First-principles data

r2SCAN molecular dynamics run on Si0.5Ge0.5(100)-(2×1):H, one H per dimer atom, with an added O areal density of 6.5 nm⁻², recoil ejection of SiHO2 from the surface, kick along the outward normal to the group SiHO2 as a whole with ligands that it shared with its neighbours, which has 1 Si-O, 1 O-Ge and 1 O-Si bonds to the surface and whose Si lies 1.21 Å below the highest atom, 1.22 nm² cell at 0 K, one trajectory after a recoil of 16.16 eV finished: net spin moment inside the atomic spheres of the SiHO2 at 7.74 fs = 0.00 Bohr magnetons, net spin moment inside the atomic spheres of the SiHO2 at 16.42 fs = 0.00 Bohr magnetons, net spin moment inside the atomic spheres of the SiHO2 at 26.92 fs = 0.00 Bohr magnetons, net spin moment inside the atomic spheres of the SiHO2 at 38.92 fs = 0.00 Bohr magnetons, net spin moment inside the atomic spheres of the SiHO2 at 52.79 fs = 0.00 Bohr magnetons, net spin moment inside the atomic spheres of the SiHO2 at 68.34 fs = 0.00 Bohr magnetons
r2SCAN ΔSCF run on alpha-Al2O3 (R-3c), Hf on Al's site next to Y on Al's site, charge -1, atom: O with 2 Al at 1.80 to 2.02 Å, 1 Hf at 2.05 Å and 1 Y at 2.09 Å, 2.0 Å from the defect (remark: such values missed their lab check) finished: O 1s core-level shift relative to the perfect crystal = -1.13 eV, initial-state term of ΔEB(O 1s) (defective minus perfect crystal) = -0.77 eV, final-state contribution to the O 1s core-level shift relative to the perfect crystal = -0.36 eV
optB88-vdW on rev-vdW-DF2 geometries run on hydroxylated rutile SnO2(110), with 4.7 terminal OH and 4.7 bridging OH per nm², ordered monolayer of the silanetriol C10H7F17O3Si (O-H* + R-Si(OH)3 → O-Si(OH)2R* + H2O, R = 1H,1H,2H,2H-perfluorodecyl), 3.11 molecules per nm², 2 per cell (remark: this kind of calculation missed its lab check; sensitive to the slab's thickness; such changes were mostly too negative; the silanes aren't cross-linked) finished: coating-induced work function change Δφ from the vacuum level shift under flat-band conditions = 1.05 eV
RPBE run on a single In adatom on Ru(10-10) (remark: the same calculation in r2SCAN+rVV10 missed its lab check on barriers; the slab's magnetism may be an artefact) finished: lowest hopping diffusion barrier = 0.145 eV, adatom migration barrier for hopping in the second most favorable direction = 0.638 eV
DFT (r2SCAN) run on TiN(111)/Hf0.5Zr0.5O2/TiN(111) heterostructure with an orthorhombic Hf0.5Zr0.5O2 layer, Ti atom (bonded to 4 N at 2.07 to 2.15 Å and 1 O at 2.14 Å; bonded to the added N; in the electrode's outer plane that the polarization points towards) at interstitial N (1.4 Å outside the electrode's outer plane that the polarization points towards) in a stack (remark: one small model of the interface; the stack's own moments are left out) finished: Ti Bader charge (ground state) = 1.44 e
DFT (PBEsol) run on germanium at the coincidence-lattice interface of copper (111) with the nitrogen-terminated (0001) face of WC-type TaN, one solute per 0.66 nm² of interface, lattice-matched at 4:3 surface cells with a 30° twist, mismatch strain of -0.6% and -0.6% taken up by TaN (remark: the same calculation in r2SCAN missed its lab check; an idealized interface, with no sites tried inside the TaN; the fracture surfaces are metastable) finished: change in Griffith work of interfacial separation per solute atom (Rice-Wang, negative if embrittling), solute on the TaN fracture surface = -1.12 eV
HSE06 ΔSCF on r2SCAN+rVV10 geometries run on (101) surface of α-cristobalite SiO2 bearing 2.4 trimethylsiloxy and 2.4 OH groups per square nanometer, N atom (in NH; bonded to H, and to C and Si of the surface; accepting an H bond from O, donating an H bond to O) of reacted NH (turned into CH4N (with CH3 from the slab, on Si)), areal coverage of 0.61 per square nanometer (remark: its lab check passed, but had no case like this; one of several forms of this termination; other products may be lower) finished: EB(N 1s) (adsorbate-free surface E_vac = 0, calibrated to one experimental line) = 403.56 eV
rev-vdW-DF2 run on one H atom filling a monovacancy 4.7 Å beneath the Al(111) surface, H at the side of the vacancy, vacancy formation included finished: H height above the topmost atoms of the clean surface = -3.24 Å, off-site displacement of H = 1.46 Å, nearest-neighbor H–Al distance = 1.85 Å, Bader charge on H = -0.94 e, Δr_max (host atoms) = 0.10 Å